Simulation summary

orthorhombic WTi (Cmmm, orthorhombic) was studied in HSE06, where its computed bandgap equals 0.00 eV.

Within PET-MAD-S 1.6 (machine-learned potential), rhombohedral SnAg₂Cl₆ (R3̄, rhombohedral) is found to have a ΔH_f of -0.94 eV per atom.

Within r2SCAN, tetragonal B₂NP (I4̄2d, tetragonal) (uniaxial [100] strain of -2%) is found to have an energy relative to the unstrained structure of 5.199 meV/atom and a uniaxial tensile stress (negative in compression) of -9.388 GPa.

W2TiSiC4 (P3m1) (+1% biaxial strain in the (0001) plane) was studied in HSE06, where its near-Fermi-level density of states (DOS, window half-width ≈ 0.2 eV) equals 0.362 states/eV per atom, its energy relative to the unstrained structure equals 2.761 meV/atom and its direction-averaged in-plane stress σ_ip (positive for tension) equals 3.493 GPa.

Within rVV10, BTeF (Amm2) (remark: without LO-TO splitting) is found to have a highest optical phonon frequency at Γ of 1231 cm-1.

Within PBE0, orthorhombic BiCdBa₂As (Cmc2₁, orthorhombic) is found to have an alloy formation enthalpy from the Cmc21 parent compounds Ba₂CdBi₂ and Ba₂CdAs₂ of 1.633 meV/atom.

Within PBEsol+SOC, Zr2TaN3 (Immm) (on the lattice of Zr2VN3) is found to have a near-Fermi-level density of states (DOS, window half-width ≈ 0.2 eV) of 0.352 states/eV per atom.

Within HSE06, tetragonal Cd₂SnSiBi₄ (I4̄, tetragonal) is found to have an average volume per atom of 35.8 Å^3/atom.